According to PET-MAD-S 1.6 (machine-learned potential), Pb4SnSeTeS3 (#44) (remark: doubtful: the cell and its end members may not have kept one structure) has an E_mix (ref. Pb4SnSeTe4 and Pb4SnSeS4, both Imm2) of 26.25 meV per atom.